Q: What does HSE06 give for CuGe$_{3}$SbSe$_{5}$ (P3m1, trigonal) (wavelength: 248)?
A: The refractive index at 248 nm on HSE06's bands is 1.08 and the birefringence at 248 nm on HSE06's bands is 0.059.

Task: estimate the HSE06 result for Ga$_{4}$SiS$_{4}$ (I$\bar{4}$, tetragonal) (wavelength: 248).
Answer: refractive index at 248 nm on HSE06's bands 2.95 and birefringence at 248 nm on HSE06's bands 0.101

Task: estimate the HSE06 result for orthorhombic perovskite HfBaS$_{3}$ (wavelength: 248).
Answer: refractive index at 248 nm on HSE06's bands 2.31 and birefringence at 248 nm on HSE06's bands 0.111